Relaxed structures from a DFT study of Fe on Ga's site in GaAs (F-43m)

They can include metastable forms and reference structures, such as a clean host or a free molecule. Learned potentials proposed many of the starting structures, and made any amorphous part.

A periodic cell (As108FeGa107, net moment 5 μB), relaxed in HSE06:
216
Lattice="0 0 -17.0037 17.0042 0 0 0 -17.0043 0" pbc="T T T"
Fe 0.002 -0.002 -17.002
As 1.411 -15.594 -15.593
As 7.085 -15.587 -15.587
As 12.755 -15.587 -15.589
As 4.252 -12.752 -15.586
As 9.919 -12.753 -15.587
As 15.587 -12.755 -15.589
As 1.417 -9.919 -15.587
As 7.085 -9.919 -15.586
As 12.753 -9.919 -15.587
As 4.251 -7.085 -15.587
As 9.919 -7.085 -15.586
As 15.587 -7.085 -15.587
As 7.085 -4.251 -15.587
As 12.752 -4.252 -15.586
As 1.417 -4.249 -15.587
As 4.249 -1.417 -15.587
As 9.919 -1.416 -15.587
As 15.594 -1.411 -15.593
Ga 2.835 -17.001 -14.169
Ga 0.002 -14.171 -14.17
Ga 5.668 -14.171 -14.17
Ga 11.337 -14.171 -14.171
Ga 2.834 -11.336 -14.17
Ga 8.503 -11.337 -14.17
Ga 14.171 -11.337 -14.171
Ga 0 -8.502 -14.17
Ga 5.668 -8.502 -14.169
Ga 11.337 -8.503 -14.17
Ga 2.834 -5.667 -14.17
Ga 8.502 -5.668 -14.17
Ga 14.171 -5.668 -14.17
Ga 5.667 -2.834 -14.17
Ga 11.336 -2.834 -14.17
Ga 17.001 -2.835 -14.169
Ga 8.502 0 -14.17
Ga 14.171 -0.002 -14.171
As 4.253 -15.587 -12.751
As 9.919 -15.587 -12.754
As 15.588 -15.588 -12.754
As 1.417 -12.752 -12.752
As 7.085 -12.753 -12.753
As 12.753 -12.753 -12.754
As 4.251 -9.919 -12.753
As 9.919 -9.919 -12.753
As 15.587 -9.919 -12.753
As 1.417 -7.085 -12.753
As 7.085 -7.085 -12.753
As 12.753 -7.085 -12.753
As 4.251 -4.251 -12.753
As 9.919 -4.251 -12.753
As 15.587 -4.253 -12.751
As 1.416 -1.416 -12.755
As 7.085 -1.417 -12.753
As 12.752 -1.417 -12.752
Ga 2.834 -14.171 -11.336
Ga 8.502 -14.17 -11.336
Ga 14.171 -14.171 -11.337
Ga -0.001 -11.336 -11.335
Ga 5.668 -11.336 -11.336
Ga 11.337 -11.337 -11.336
Ga 2.834 -8.502 -11.336
Ga 8.502 -8.502 -11.336
Ga 14.17 -8.502 -11.336
Ga 0.001 -5.669 -11.334
Ga 5.668 -5.668 -11.336
Ga 11.336 -5.668 -11.336
Ga 2.833 -2.833 -11.337
Ga 8.502 -2.834 -11.336
Ga 14.171 -2.834 -11.336
Ga 0.001 -0.001 -11.336
Ga 5.669 -0.001 -11.335
Ga 11.336 0.001 -11.335
As 1.417 -15.587 -9.919
As 7.085 -15.587 -9.919
As 12.753 -15.587 -9.919
As 4.251 -12.753 -9.919
As 9.919 -12.753 -9.919
As 15.587 -12.753 -9.919
As 1.417 -9.919 -9.919
As 7.085 -9.919 -9.919
As 12.753 -9.919 -9.919
As 4.251 -7.085 -9.919
As 9.919 -7.085 -9.919
As 15.587 -7.085 -9.919
As 1.417 -4.251 -9.919
As 7.085 -4.251 -9.919
As 12.753 -4.251 -9.919
As 4.251 -1.417 -9.919
As 9.919 -1.417 -9.919
As 15.587 -1.417 -9.919
Ga 0 -14.171 -8.502
Ga 5.668 -14.17 -8.502
Ga 11.336 -14.17 -8.502
Ga 2.834 -11.337 -8.501
Ga 8.502 -11.336 -8.502
Ga 14.17 -11.336 -8.502
Ga 0 -8.502 -8.501
Ga 5.668 -8.502 -8.502
Ga 11.336 -8.502 -8.502
Ga 2.834 -5.668 -8.502
Ga 8.502 -5.668 -8.502
Ga 14.17 -5.668 -8.502
Ga 0 -2.834 -8.502
Ga 5.668 -2.834 -8.502
Ga 11.337 -2.834 -8.501
Ga 2.834 0 -8.502
Ga 8.502 0.001 -8.502
Ga 14.171 0 -8.502
As 4.25 -15.587 -7.085
As 9.919 -15.587 -7.085
As 15.587 -15.587 -7.085
As 1.417 -12.753 -7.085
As 7.085 -12.753 -7.085
As 12.753 -12.753 -7.085
As 4.251 -9.919 -7.085
As 9.919 -9.919 -7.085
As 15.587 -9.919 -7.085
As 1.417 -7.085 -7.085
As 7.085 -7.085 -7.085
As 12.753 -7.085 -7.085
As 4.251 -4.251 -7.085
As 9.919 -4.251 -7.085
As 15.587 -4.25 -7.085
As 1.416 -1.417 -7.085
As 7.085 -1.417 -7.085
As 12.753 -1.417 -7.085
Ga 2.833 -14.171 -5.667
Ga 8.502 -14.17 -5.668
Ga 14.17 -14.17 -5.668
Ga 0.001 -11.336 -5.668
Ga 5.668 -11.337 -5.667
Ga 11.336 -11.336 -5.668
Ga 2.834 -8.503 -5.667
Ga 8.502 -8.502 -5.668
Ga 14.17 -8.502 -5.668
Ga -0.001 -5.669 -5.668
Ga 5.668 -5.668 -5.668
Ga 11.337 -5.668 -5.667
Ga 2.834 -2.834 -5.668
Ga 8.503 -2.834 -5.667
Ga 14.171 -2.833 -5.667
Ga 0 0 -5.667
Ga 5.669 0.001 -5.668
Ga 11.336 0 -5.668
As 7.085 -15.587 -4.251
As 12.752 -15.586 -4.253
As 4.25 -12.753 -4.251
As 9.919 -12.753 -4.251
As 15.586 -12.752 -4.253
As 1.417 -9.919 -4.251
As 7.085 -9.919 -4.251
As 12.753 -9.919 -4.251
As 4.251 -7.085 -4.251
As 9.919 -7.085 -4.251
As 15.587 -7.085 -4.251
As 1.418 -4.252 -4.252
As 7.085 -4.251 -4.251
As 12.753 -4.25 -4.251
As 4.252 -1.418 -4.252
As 9.919 -1.417 -4.251
As 1.415 -15.587 -4.249
As 15.587 -1.415 -4.249
Ga 14.171 -16.999 -2.833
Ga 5.667 -14.171 -2.833
Ga 11.336 -14.17 -2.834
Ga 16.999 -14.171 -2.833
Ga 2.833 -11.337 -2.833
Ga 8.502 -11.336 -2.834
Ga 14.17 -11.336 -2.834
Ga 0 -8.502 -2.833
Ga 5.668 -8.502 -2.834
Ga 11.336 -8.502 -2.834
Ga 2.834 -5.668 -2.833
Ga 8.502 -5.668 -2.834
Ga 14.171 -5.667 -2.833
Ga 0.002 -2.833 -2.834
Ga 5.668 -2.834 -2.833
Ga 11.337 -2.833 -2.833
Ga 2.833 -0.002 -2.834
Ga 8.502 0 -2.834
As 4.25 -15.588 -1.416
As 9.919 -15.587 -1.417
As 15.598 -15.598 -1.407
As 1.415 -12.755 -1.417
As 7.085 -12.753 -1.417
As 12.752 -12.752 -1.418
As 4.25 -9.919 -1.417
As 9.919 -9.919 -1.417
As 15.587 -9.919 -1.417
As 1.417 -7.085 -1.417
As 7.085 -7.085 -1.417
As 12.753 -7.085 -1.417
As 4.253 -4.253 -1.417
As 9.919 -4.25 -1.417
As 15.588 -4.25 -1.416
As 1.411 -1.411 -1.41
As 7.085 -1.417 -1.417
As 12.755 -1.415 -1.417
Ga 2.834 -14.171 0.001
Ga 8.502 -14.171 0
Ga 14.171 -14.171 -0.005
Ga 0 -11.337 0
Ga 5.669 -11.336 -0.001
Ga 11.336 -11.336 0
Ga 2.834 -8.502 0
Ga 8.502 -8.502 0
Ga 14.171 -8.502 0
Ga 0.001 -5.668 0.001
Ga 5.669 -5.669 0.001
Ga 11.336 -5.669 -0.001
Ga 2.835 -2.835 -0.004
Ga 8.502 -2.834 0
Ga 14.171 -2.833 0.002
Ga 5.668 -0.001 0.001
Ga 11.337 0 0

A periodic cell (As108FeGa107, charge -1, net moment 4 μB), relaxed in HSE06:
216
Lattice="0 0 -17.0037 17.0042 0 0 0 -17.0043 0" pbc="T T T"
Ga 2.833 -14.176 -16.973
Ga 14.171 -2.829 -16.974
Fe 0.004 -0.003 -17
As 1.425 -15.588 -15.589
As 7.083 -15.588 -15.588
As 12.762 -15.588 -15.587
As 9.92 -12.753 -15.586
As 15.588 -12.767 -15.59
As 4.263 -12.742 -15.587
As 1.416 -9.921 -15.588
As 7.088 -9.915 -15.585
As 12.755 -9.921 -15.586
As 4.249 -7.083 -15.587
As 9.916 -7.089 -15.586
As 15.588 -7.082 -15.588
As 7.084 -4.251 -15.587
As 12.74 -4.261 -15.587
As 1.415 -4.236 -15.592
As 4.241 -1.416 -15.589
As 9.92 -1.416 -15.588
As 15.576 -1.414 -15.59
Ga 2.832 -16.973 -14.176
Ga 0.027 -14.182 -14.181
Ga 5.669 -14.168 -14.168
Ga 11.343 -14.177 -14.176
Ga 2.835 -11.338 -14.169
Ga 8.504 -11.337 -14.17
Ga 14.179 -11.346 -14.177
Ga 0 -8.502 -14.172
Ga 5.665 -8.5 -14.171
Ga 11.339 -8.504 -14.17
Ga 2.825 -5.658 -14.179
Ga 8.5 -5.668 -14.17
Ga 14.169 -5.666 -14.169
Ga 5.661 -2.827 -14.177
Ga 11.335 -2.836 -14.168
Ga 16.976 -2.821 -14.183
Ga 8.502 0 -14.171
Ga 14.172 -0.03 -14.175
As 9.919 -15.586 -12.753
As 15.588 -15.59 -12.766
As 7.087 -12.751 -12.751
As 12.755 -12.755 -12.755
As 4.251 -9.917 -12.752
As 9.92 -9.919 -12.752
As 15.587 -9.921 -12.754
As 1.417 -7.083 -12.755
As 7.083 -7.084 -12.753
As 12.753 -7.086 -12.752
As 9.916 -4.253 -12.751
As 4.248 -4.248 -12.756
As 1.415 -1.413 -12.768
As 7.084 -1.418 -12.754
As 4.263 -15.587 -12.743
As 1.416 -12.748 -12.748
As 15.588 -4.255 -12.749
As 12.74 -1.417 -12.743
Ga 5.674 -17.002 -11.331
Ga 2.836 -14.17 -11.338
Ga 8.504 -14.17 -11.336
Ga 14.178 -14.178 -11.345
Ga 0.002 -11.335 -11.334
Ga 5.667 -11.336 -11.336
Ga 11.34 -11.339 -11.338
Ga 2.833 -8.5 -11.338
Ga 8.502 -8.502 -11.337
Ga 14.171 -8.504 -11.337
Ga 5.664 -5.665 -11.339
Ga 11.337 -5.668 -11.336
Ga 17.001 -5.67 -11.335
Ga 2.825 -2.826 -11.346
Ga 8.5 -2.834 -11.336
Ga 14.169 -2.835 -11.338
Ga 0 0 -11.347
Ga 11.331 -0.002 -11.33
As 1.416 -15.588 -9.922
As 7.088 -15.586 -9.915
As 12.755 -15.587 -9.92
As 4.251 -12.752 -9.918
As 9.921 -12.753 -9.919
As 15.587 -12.755 -9.92
As 1.418 -9.917 -9.917
As 7.085 -9.919 -9.919
As 12.754 -9.92 -9.919
As 4.25 -7.084 -9.92
As 9.919 -7.085 -9.919
As 15.587 -7.087 -9.917
As 7.083 -4.252 -9.92
As 12.753 -4.252 -9.918
As 1.417 -4.249 -9.922
As 4.249 -1.417 -9.921
As 9.916 -1.419 -9.915
As 15.588 -1.416 -9.922
Ga 0 -14.173 -8.501
Ga 5.666 -14.171 -8.5
Ga 11.339 -14.171 -8.503
Ga 2.833 -11.338 -8.5
Ga 8.502 -11.337 -8.502
Ga 14.172 -11.338 -8.503
Ga 0 -8.503 -8.502
Ga 5.667 -8.502 -8.502
Ga 11.337 -8.503 -8.502
Ga 2.833 -5.667 -8.504
Ga 8.502 -5.668 -8.502
Ga 14.172 -5.667 -8.5
Ga 0 -2.832 -8.502
Ga 5.666 -2.834 -8.504
Ga 11.339 -2.834 -8.5
Ga 2.832 0 -8.502
Ga 8.503 0 -8.501
Ga 14.173 0 -8.501
As 4.249 -15.587 -7.083
As 9.917 -15.586 -7.088
As 15.588 -15.589 -7.082
As 1.417 -12.755 -7.083
As 7.084 -12.753 -7.085
As 12.754 -12.753 -7.085
As 4.251 -9.92 -7.085
As 9.919 -9.919 -7.085
As 15.587 -9.918 -7.087
As 1.418 -7.087 -7.088
As 7.085 -7.086 -7.086
As 12.754 -7.085 -7.084
As 4.251 -4.252 -7.087
As 9.921 -4.252 -7.085
As 15.587 -4.25 -7.084
As 1.416 -1.416 -7.083
As 7.088 -1.419 -7.089
As 12.755 -1.418 -7.083
Ga 2.826 -14.178 -5.658
Ga 8.502 -14.171 -5.667
Ga 14.17 -14.171 -5.664
Ga 5.665 -11.339 -5.665
Ga 11.338 -11.337 -5.667
Ga 17.002 -11.336 -5.669
Ga 2.833 -8.504 -5.667
Ga 8.502 -8.503 -5.667
Ga 14.172 -8.502 -5.666
Ga 0.002 -5.67 -5.67
Ga 5.668 -5.669 -5.668
Ga 11.34 -5.666 -5.665
Ga 2.836 -2.835 -5.666
Ga 8.504 -2.834 -5.668
Ga 14.179 -2.827 -5.659
Ga 0.001 -0.001 -5.655
Ga 5.674 -0.002 -5.673
Ga 11.332 0.001 -5.672
As 7.085 -15.587 -4.251
As 12.742 -15.589 -4.26
As 9.918 -12.752 -4.252
As 15.589 -12.75 -4.255
As 7.084 -9.92 -4.252
As 12.754 -9.919 -4.251
As 4.251 -7.086 -4.252
As 9.921 -7.085 -4.252
As 1.416 -4.256 -4.256
As 7.087 -4.253 -4.253
As 4.263 -1.417 -4.262
As 9.92 -1.418 -4.251
As 1.417 -15.591 -4.237
As 4.249 -12.755 -4.249
As 1.417 -9.921 -4.25
As 15.587 -7.084 -4.25
As 12.755 -4.249 -4.249
As 15.588 -1.414 -4.238
Ga 14.174 -16.975 -2.826
Ga 5.662 -14.177 -2.827
Ga 11.337 -14.169 -2.835
Ga 16.977 -14.184 -2.82
Ga 2.826 -11.346 -2.826
Ga 8.502 -11.337 -2.834
Ga 14.17 -11.34 -2.834
Ga 0 -8.503 -2.832
Ga 5.666 -8.504 -2.834
Ga 11.339 -8.501 -2.833
Ga 2.836 -5.666 -2.835
Ga 8.504 -5.668 -2.834
Ga 14.179 -5.659 -2.826
Ga 0.027 -2.823 -2.822
Ga 5.669 -2.836 -2.836
Ga 11.343 -2.828 -2.827
Ga 2.833 -0.03 -2.828
Ga 8.503 0 -2.833
As 4.242 -15.588 -1.417
As 9.921 -15.588 -1.416
As 15.581 -15.593 -1.411
As 1.416 -12.767 -1.414
As 7.085 -12.753 -1.418
As 12.742 -12.744 -1.416
As 4.249 -9.921 -1.418
As 9.917 -9.916 -1.418
As 15.588 -9.922 -1.416
As 1.416 -7.082 -1.417
As 7.088 -7.089 -1.419
As 12.755 -7.084 -1.418
As 4.263 -4.262 -1.417
As 9.919 -4.251 -1.418
As 15.588 -4.237 -1.414
As 1.425 -1.415 -1.416
As 7.083 -1.416 -1.417
As 12.762 -1.417 -1.417
Ga 8.503 -14.172 0
Ga 14.174 -14.178 -0.03
Ga 0.001 -11.349 0
Ga 5.674 -11.331 0.001
Ga 11.332 -11.332 -0.001
Ga 2.832 -8.502 0
Ga 8.503 -8.503 0
Ga 14.172 -8.503 0
Ga 0 -5.656 0
Ga 5.674 -5.674 -0.002
Ga 11.331 -5.674 0.001
Ga 2.833 -2.828 -0.032
Ga 8.502 -2.833 0
Ga 5.659 0 0
Ga 11.347 -0.001 0.001
